RPBE run on CdHgSe2 (space group P3m1), (11-20) facet, 4.4 Å thick film finished: valence band maximum below the vacuum level = 5.6 eV
rev-vdW-DF2 run on GeBiSbTe4 (space group C2/m), 2D slab, 2L finished: valence band maximum below the vacuum level = 4.9 eV
r2SCAN run on ZrOSe (space group P2_13), (001) facet, 11.6 Å thick film finished: valence band maximum below the vacuum level = 4.7 eV
LAK run on Al3PAs2 (space group Imm2), (010) facet, 6.0 Å thick film finished: valence band maximum below the vacuum level = 5.8 eV
LDA run on AlNaK2As2 (space group Ibam), (010) facet, 15.1 Å thick film finished: valence band maximum below the vacuum level = 2.2 eV
HSE06@PBE run on HfO2, (100) film, about 8 Å thick finished: valence band maximum below the vacuum level = 8.4 eV
r2SCAN+rVV10 run on BiSbSeTe2 (space group P2_1/m), 2D slab, 1-layer slab finished: valence band maximum below the vacuum level = 5.4 eV
PBEsol run on M'-LuTaO4 (space group P2/c), (010) surface, 16.2 Å film finished: valence band maximum below the vacuum level = 7.7 eV
vdW-DF run on CdI2-type nickel dioxide, 2D slab, 3L finished: valence band maximum below the vacuum level = 8.3 eV
HSE06@PBE run on ilmenite-type magnesium metastannate (space group R-3), (0001) facet, 19.0 Å thick film finished: valence band maximum below the vacuum level = 7.4 eV
PBE run on HfTiO4 (hafnium titanate) (space group Pmn2_1), (100) facet, 7.8 Å thick film finished: valence band maximum below the vacuum level = 7.4 eV
PBEsol+D3 run on InBr3 (indium(III) bromide) (space group C2/m), 2D slab, 1-layer slab finished: valence band maximum below the vacuum level = 7.3 eV